DFT results

[PBEsol ΔSCF on r2SCAN+rVV10 geometries] clean TiN(100) slab, Hf atom (in C6H18HfN3; bonded to 3 N, and to N of the surface) of the adsorbed product of the step Hf(NMe2)4 → Hf(NMe2)3* + NMe2*, surface concentration Γ = 0.86 nm⁻² (remark: not checked against measurements; the program warned about the relaxation's electronic state; the product may have lower forms; less sure for a transition metal in a compound): core-level Hf 4f7/2 binding-energy shift (relative to Hf bonded to 4 N in gaseous Hf(NMe2)4, after adding the adsorbate-free surface's work function) = -1.74 eV
[RPBE ΔSCF on r2SCAN+rVV10 geometries] pristine Ru(0001), surface Ru atom (bonded to 9 Ru, and to S of the adsorbate; level with the adsorbate-free surface's top heavy atom; one of 2 alike) beside reacted MeSH (split into CH3S (on Ru) and H (on Ru)), surface concentration Γ = 0.99 nm⁻² (remark: its lab check passed, but had no case like this; other products may be lower): Ru 3d5/2 core-level binding energy (CLBE, Fermi-level reference, aligned to one measured peak) = 279.73 eV, binding energy offset of the ruthenium 3d5/2 photoemission peak from the substrate's own peak = -0.27 eV
[HSE06 (partly with r2SCAN force constants) + T-matrix and Boltzmann transport] zinc-blende AlAs [F-43m], Hf on Al's site, charge +1, no free-carrier scattering (remark: the same calculation in r2SCAN missed its lab check on dopants that give free carriers; the defect's scattering is probably a little low): defect concentration for a 10% reduction in lattice thermal conductivity at 300 K = 1.4e+18 per cm³, defect concentration for a 50% reduction in lattice thermal conductivity at 300 K = 2.4e+19 per cm³
[HSE06 on r2SCAN geometries] melt-quenched amorphous InGaZnO4 (quench rate 3 K/ps), O atom (bonded to 1 In, 1 Ga and 2 Zn; 3.40 Å from the defect) at interstitial H (charge -1; as a hydroxyl; nearest metals In at 2.5 Å, In at 2.5 Å, In at 2.7 Å, Zn at 2.8 Å and Zn at 2.8 Å) (remark: such values missed their lab check; a learned potential made the glass; it may ionize in a larger cell; metals trap two of the electrons, and in HSE06 such forms are almost never as stable as charge +1; includes a lasting rearrangement of the glass): NQCC C_Q for ¹⁷O = 3.69 MHz
[r2SCAN+rVV10] wurtzite Al0.75Sc0.25N with Mg on 6.25% of the cation sites and compensating vacancies on 2.08% of the N sites, stress-free, one quasi-random Al33Sc12Mg3N47 cell (remark: this method missed its lab check): high-frequency relative permittivity ε∞ perpendicular to c = 4.87, high-frequency dielectric constant parallel to the c axis = 5.15
[r²SCAN] wurtzite Al0.75Sc0.25N with B on 12.5% of the cation sites, stress-free, one quasi-random Al30Sc12B6N48 cell, single domain (remark: not checked against measurements): piezoelectric coefficient e33 = 2.67 C/m², piezoelectric coefficient e31 = -0.61 C/m², piezoelectric coefficient e15 = -0.21 C/m², effective thin-film piezoelectric coefficient e31,f = -2.05 C/m²
[r²SCAN] amorphous In-Ga-Zn oxide (In:Ga:Zn = 4:2:3), 24 Zn atoms, defect-free, quenched sample 6 (remark: not checked against measurements; a learned potential made the glass): initial-state Zn 1s core-electron binding energy (CEBE) relative to the mean of all Zn atoms, averaged across the 18 with bonds to 4 O = 0.04 eV, initial-state Zn 1s core-electron binding energy (CEBE) relative to the mean of all Zn atoms, averaged across the 6 with bonds to 5 O = -0.13 eV
[ωB97X-D3(BJ)] the product complex of the gas-phase ligand exchange Ti(N(CH3)2)4 + Al(CH3)3 → Ti(N(CH3)2)3(CH3) + Al(N(CH3)2)(CH3)2, singlet: S − ΣS(free reactants) at 298 K, 1 bar = -242.8 J/(mol K), d(Ti–H) of the additional bond between the reactants = 2.72 angstrom, Mayer bond order for the additional inter-reactant Ti-H bond = 0.12, d(N–Al) of the additional bond between the reactants = 1.94 angstrom, Mayer bond order for the additional inter-reactant N-Al bond = 0.55, Hirshfeld group charge Q of the atoms originating from the first reactant = 0.19 e
[harmonic transition-state theory on r2SCAN+rVV10//rev-vdW-DF2] CH3NH_ad → CH3N_ad + H_ad on Al-terminated γ-TiAl (110) (remark: the same calculation in rev-vdW-DF2 missed its lab check on barriers; the slab's lower magnetic state isn't used): 200 °C forward rate constant, log10(k/s⁻¹) = 5.5, 300 °C forward rate constant, log10(k/s⁻¹) = 6.8, 400 °C forward rate constant, log10(k/s⁻¹) = 7.8, log10(k_rev/s⁻¹) at 300 °C, per site at unit coverages = -0.5
[PBE0-D3(BJ)] gas-phase reaction SiH3(hmds) → SiH2 + SiMe3(NHSiMe3), hmds: bis(trimethylsilyl)amido: magnitude of the imaginary vibrational frequency at the first-order saddle point = 1568 cm-1, transition-state Si-H bond length (bond being broken) = 1.593 angstrom, transition-state Si-N bond length (bond being broken) = 1.938 angstrom, forming N-H bond length in the transition state = 1.378 angstrom
[rev-vdW-DF2//r2SCAN+rVV10] clean Si(001)-2x1, reaction GeH4(g) → GeH3* + H* (dissociative adsorption; GeH3 goes to the Ge atom and H to the Si atom) at neighbouring atoms of two dimers in one row (bare Si and bare Ge), surface cell area 2.36 nm² (remark: not checked against measurements; a state with two lone dangling bonds may have a lower, spin-polarized form): reaction energy relative to the separated reactants = -1.49 eV
[r2SCAN+rVV10//rev-vdW-DF2] the reaction MoO2(CH3)Br* → MoO2Br* + CH3* on Mo(111) (remark: the same calculation in rev-vdW-DF2 missed its lab check): activation energy (Ea) relative to the adsorbed reactant state = 0.04 eV
[binary-encounter-Bethe (BEB) theory on Hartree-Fock orbitals with an ωB97M-V threshold] gaseous Mg(OH)(OiPr), name: hydroxo(isopropoxo)magnesium (remark: not checked against measurements): rate coefficient for ionization by electron impact (Maxwell–Boltzmann distribution, k_BT_e = 2 eV) = 3.5e-16 m³/s, rate coefficient for ionization by electron impact (Maxwell–Boltzmann distribution, k_BT_e = 3 eV) = 2.7e-15 m³/s, rate coefficient for ionization by electron impact (Maxwell–Boltzmann distribution, k_BT_e = 5 eV) = 1.8e-14 m³/s, rate coefficient for ionization by electron impact (Maxwell–Boltzmann distribution, k_BT_e = 10 eV) = 9.4e-14 m³/s
[ωB97M-V//ωB97X-D3(BJ)] the gas-phase dissociation AgCl(C2H4)⁻ → Ag(C2H4)⁻ (as loosely held pieces) + Cl (remark: not checked against measurements): reaction energy for dissociation at 0 K = 3.83 eV
[PBEsol ΔSCF on HSE06 geometries] coherent epitaxial film of Al0.25Ga0.75N on the (0001) surface of GaN, N atom (bonded to 1 Al at 1.91 Å and 3 Ga at 1.95 Å; 5.1 Å from the defect's centre; 4.2 Å into the Al0.25Ga0.75N from the interface at the N face (000-1) of GaN) at an N vacancy (charge +1; 0.9 Å into the GaN from the interface at the N face (000-1) of GaN) in a stack (remark: atoms' shifts narrowly missed their lab check; one small model of the interface; the alloy is an ordered stand-in; includes this model's interface dipole): N 1s binding energy minus its average over interior sites of the GaN without the defect = 0.21 eV, initial-state component of the N 1s binding-energy shift, referenced to the average peak position inside the pristine GaN = 0.11 eV, total N 1s BE shift minus its initial-state part (ref. mean line inside defect-free GaN) = 0.10 eV
[RPBE on r2SCAN geometries] hexagonal Re [P63/mmc], Mo replacing Re at the I2 fault, (0001) plane, (remark: not checked against measurements): E_seg at the site nearest the fault plane, negative for binding = -0.197 eV